transition-state theory on PBEsol with r²SCAN+rVV10's prefactor gives a single Ru adatom on Mo(110) with 0.25 ML Pt substituted into the top layer (remark: not checked against measurements; the added element's arrangement is assumed) a hop frequency per pathway in the easiest direction at 25 °C of 6e-07 s⁻¹, a hop frequency per pathway in the easiest direction at 100 °C of 0.0030 s⁻¹, a hop frequency per pathway in the easiest direction at 250 °C of 48 s⁻¹ and a hop frequency per pathway in the easiest direction at 400 °C of 10000 s⁻¹.
transition-state theory on RPBE with PBEsol's prefactor gives a single Ru adatom on a coherently strained Ni bilayer on a substrate of Cu(111) (remark: not checked against measurements; the added element's arrangement is assumed) a hop frequency per pathway in the easiest direction at 25 °C of 5.6e+10 s⁻¹ and a hop frequency per pathway in the easiest direction at 100 °C of 1.2e+11 s⁻¹.
transition-state theory on PBEsol with r²SCAN+rVV10's prefactor gives a single Cu adatom on two layers of pseudomorphic Al on Ru(0001) (remark: not checked against measurements; the adatom is metastable, as it's lower once it enters or rearranges the surface; the added element's arrangement is assumed; only a scale, as the barrier is under 3 kT) a hop frequency per pathway in the easiest direction at 25 °C of 2.6e+12 s⁻¹, a hop frequency per pathway in the easiest direction at 100 °C of 2.6e+12 s⁻¹, a hop frequency per pathway in the easiest direction at 250 °C of 2.6e+12 s⁻¹ and a hop frequency per pathway in the easiest direction at 400 °C of 2.6e+12 s⁻¹.
transition-state theory on r²SCAN+rVV10 gives a single Ru adatom on a coherently strained Nb bilayer on a substrate of Ta(110) (remark: not checked against measurements; the added element's arrangement is assumed) a hop frequency per pathway in the easiest direction at 25 °C of 22000 s⁻¹, a hop frequency per pathway in the easiest direction at 100 °C of 810000 s⁻¹, a hop frequency per pathway in the easiest direction at 250 °C of 4.8e+07 s⁻¹ and a hop frequency per pathway in the easiest direction at 400 °C of 4.7e+08 s⁻¹.
transition-state theory on PBEsol with r²SCAN+rVV10's prefactor gives a single aluminum atom on the (110) face of tungsten (remark: the same calculation in r2SCAN+rVV10 missed its lab check on barriers) a hop frequency per pathway in the easiest direction at 25 °C of 2100 s⁻¹, a hop frequency per pathway in the easiest direction at 100 °C of 160000 s⁻¹, a hop frequency per pathway in the easiest direction at 250 °C of 2.3e+07 s⁻¹ and a hop frequency per pathway in the easiest direction at 400 °C of 3.5e+08 s⁻¹.